[HISS] ordered ZnSnBiP0.5As0.5 (P1): energy of mixing from Zn2Sn2P3As and Zn2Sn2Bi3As in the C2 structure = 19.26 meV/atom